First-principles data

ErCoGe [#62]
functional: DFT (r2SCAN)
states at the Fermi level per eV per atom of its element (Er 5d): 0.33
states at the Fermi level per eV per atom of its element (Co 3d): 0.55
states at the Fermi level per eV per atom of its element (Ge 4s): 0.015
states at the Fermi level per eV per atom of its element (Ge 4p): 0.20

C4H9N [#14]
functional: r²SCAN+rVV10
mean Bader basin volume (C): 8.4 Å³
mean Bader basin volume (H): 6.3 Å³
mean Bader basin volume (N): 13.6 Å³

auerbakhite (Tl2MnAs2S5)
functional: DFT (r2SCAN)
hole mass (along c): 1.0 m_e
hole mass (along b): 1.7 m_e
hole mass (along a): 16 m_e

Rb6Au3BrCl2 [#12]
functional: r²SCAN+rVV10
mean Bader charge (Rb): 0.82 e
mean Bader charge (Au): -0.79 e
mean Bader charge (Br): -0.83 e
mean Bader charge (Cl): -0.86 e

Mn5Rh6Sn [#71]
functional: DFT (r2SCAN)
electrons per atom (filled shells, Mn 3d): 5.5
band centre from the Fermi level (filled shells, Mn 3d): -2.74 eV
electrons per atom (filled shells, Rh 4d): 8.5
band centre from the Fermi level (filled shells, Rh 4d): -2.58 eV
electrons per atom (filled shells, Sn 5s): 1.3
band centre from the Fermi level (filled shells, Sn 5s): -8.57 eV

Y2O3 [P21/m]
functional: r²SCAN shifted to the HSE06 gap
onset of direct absorption at 1 per μm: 5.08 eV
calculated onset above band gap: 0.73 eV
onset of direct absorption at 10 per μm: 5.75 eV
direct absorption at 589 nm: 0.00 per μm
efficiency of an ideal solar cell 0.5 μm thick by direct absorption: 0.0 %

K2CaI2Br2 [#71]
functional: r²SCAN+SOC
valence spin splitting: 0.00 meV
valence spin splitting coefficient α: 0.00 eV Å
conduction spin splitting: 0.00 meV
conduction spin splitting coefficient α: 0.00 eV Å

Ni2TiGe [P63/mmc]
functional: DFT (r2SCAN)
mean Bader basin volume (Ni): 13.2 Å³
mean Bader basin volume (Ti): 9.9 Å³
mean Bader basin volume (Ge): 15.4 Å³